First-principles data

When the (100) surface of YRuB2 (Pnma) (ending in Y over 2 B) is calculated with r²SCAN, the outer atoms move out from slab middle (Y) is -0.05 Å.
We ran r²SCAN on the (011) surface of SiO2 (Ibam) (ending in O over Si) and found that its outer atoms move out from slab middle (O) is -0.02 Å.
When the (100) facet of Rh2B (Pnma, orthorhombic) (terminated by B over Rh) is calculated with r²SCAN, the outer atoms move out from slab middle (B) is -0.47 Å.
When the (110) facet of La2InSi2 (Pbam, orthorhombic) (terminated by In over Si) is calculated with r²SCAN, the outer atoms move out from slab middle (In) is -0.19 Å.
When the (001) facet of Fe2(SeO4)3 (P21/c, monoclinic) (terminated by O over O and 2 O) is calculated with r²SCAN+U, the outer atoms move out from slab middle (O) is 0.18 Å.
When the (103) facet of ErRh2Si2 (I4/mmm, tetragonal) (terminated by Rh over Si) is calculated with r²SCAN, the outer atoms move out from slab middle (Rh) is -0.21 Å.
We ran r²SCAN on the (1114) facet of La3Ni4P4O2 (I4/mmm, tetragonal) (terminated by P over LaNi2P) and found that its outer atoms move out from slab middle (P) is -0.22 Å.
When the (101) facet of FeSnF6 (P-1, triclinic) (terminated by F over 2 F) is calculated with r²SCAN+U, the outer atoms move out from slab middle (F) is 0.03 Å.
We ran r²SCAN+rVV10 on the (010) facet of C8H12Li2N2O13 (P21/m, monoclinic) (terminated by HO2 (out of C2HO2) over 2 H, 2 C (out of C2HO2), O, O, O, 2 C, 3 H, Li2O3N2, 3 H, 2 C, O, O, O and C2HO2) and found that its outer atoms move out from slab middle (O) is -0.04 Å and its outer atoms move out from slab middle (H) is -0.02 Å.
When the (10-11) facet of delafossite CoPdO2 (R-3m, rhombohedral) (terminated by a half-occupied layer of Pd over O) is calculated with r²SCAN+U, the outer atoms move out from slab middle (Pd) is -0.09 Å.
We ran r²SCAN on the (001) surface of Y3Rh3Ga8 (Immm) (ending in YGa2 over 2 Ga) and found that its outer atoms move out from slab middle (Ga) is -0.02 Å and its outer atoms move out from slab middle (Y) is -0.08 Å.
We ran r²SCAN on the (100) facet of Pd3PtS4 (P42/m, tetragonal) (terminated by a half-occupied layer of Pd over Pd and 2 S) and found that its outer atoms move out from slab middle (Pd) is -0.81 Å.
When the (001) surface of TmNiSi2 (Cmcm) (ending in TmNiSi2 over TmNiSi2) is calculated with r²SCAN, the outer atoms move out from slab middle (Tm) is -0.07 Å, the outer atoms move out from slab middle (Ni) is -0.01 Å and the outer atoms move out from slab middle (Si) is 0.06 Å.
When the (100) facet of kyanite-type Al2GeO5 (terminated by O (out of AlO2) over AlO (out of AlO2) and O) is calculated with r²SCAN, the outer atoms move out from slab middle (O) is -0.01 Å.
We ran r²SCAN+rVV10 on the (110) facet of AsTe (Fm-3m, cubic) (terminated by a half-occupied layer of AsTe over AsTe) and found that its outer atoms move out from slab middle (As) is -0.29 Å and its outer atoms move out from slab middle (Te) is -0.19 Å.
When the (11-20) facet of Ni2Ge (P63/mmc, hexagonal) (terminated by Ni2Ge over Ni2Ge) is calculated with r²SCAN, the outer atoms move out from slab middle (Ge) is 0.18 Å.
We ran r²SCAN+U on the (001) surface of SrCaCo(PO4)2 (P-1) (ending in Co over O) and found that its outer atoms move out from slab middle (Co) is -0.33 Å.
We ran r²SCAN on the (10-10) facet of hexagonal perovskite Ba3LaRu2O9 (terminated by a half-occupied layer of Ba2La2 over O) and found that its outer atoms move out from slab middle (La) is -0.10 Å and its outer atoms move out from slab middle (Ba) is -0.35 Å.
When the (100) facet of Mg6In5Sn (Immm, orthorhombic) (terminated by Mg6In5Sn over Mg6In5Sn) is calculated with r²SCAN, the outer atoms move out from slab middle (In) is 0.11 Å, the outer atoms move out from slab middle (Mg) is 0.03 Å and the outer atoms move out from slab middle (Sn) is 0.01 Å.
We ran r²SCAN on the (0001) facet of UPdSb (P63/mmc, hexagonal) (terminated by a half-occupied layer of U over PdSb) and found that its outer atoms move out from slab middle (U) is -0.48 Å.
When the (011) facet of Co2FeO4 (Imma, orthorhombic) (terminated by a half-occupied layer of Fe over Co) is calculated with r²SCAN+U, the outer atoms move out from slab middle (Fe) is -0.15 Å.
When the (010) surface of ErCd3 (Cmcm) (ending in Cd over Er) is calculated with r²SCAN, the outer atoms move out from slab middle (Cd) is -0.10 Å.
When the (112) surface of NiIr (I41/amd) (ending in NiIr over NiIr) is calculated with r²SCAN, the outer atoms move out from slab middle (Ni) is 0.01 Å and the outer atoms move out from slab middle (Ir) is -0.06 Å.
When the (0001) facet of CoNi4 (R-3m, rhombohedral) (terminated by Ni over Ni and Co) is calculated with r²SCAN, the outer atoms move out from slab middle (Ni) is -0.02 Å.
We ran r²SCAN on the (0001) surface of PrAuSn (P63/mmc) (ending in half a plane of Pr over AuSn) and found that its outer atoms move out from slab middle (Pr) is -0.43 Å.
When the (100) facet of CH3N5OZn (Pbcm, orthorhombic) (terminated by H over O) is calculated with r²SCAN+rVV10, the outer atoms move out from slab middle (H) is 0.04 Å.
We ran r²SCAN on the (111) facet of Heusler Ni2TaAl (terminated by a half-occupied layer of Al over Ni) and found that its outer atoms move out from slab middle (Al) is -0.22 Å.
When the (001) facet of TbO(OH) (P21/m, monoclinic) (terminated by O over H) is calculated with r²SCAN, the outer atoms move out from slab middle (O) is 0.02 Å.
We ran r²SCAN on the (116) facet of CuIn2PS2 (I-4m2, tetragonal) (terminated by InS over CuP) and found that its outer atoms move out from slab middle (In) is -0.41 Å and its outer atoms move out from slab middle (S) is -0.04 Å.
We ran r²SCAN on the (010) facet of Ir2Al9 (P21/c, monoclinic) (terminated by Al over Al) and found that its outer atoms move out from slab middle (Al) is -0.72 Å.
When the (01-12) surface of NiPtF6 (R-3) (ending in half a plane of F over 2 F and NiPt) is calculated with r²SCAN+U, the outer atoms move out from slab middle (F) is 0.00 Å.
We ran r²SCAN on the (10-2) surface of Sr3W2O9 (C2/c) (ending in O over O) and found that its outer atoms move out from slab middle (O) is -0.05 Å.